First-principles data

SevenNet-0 (machine-learned potential) gives InLu2 [#194] a volume per atom of 26.6 A^3/atom.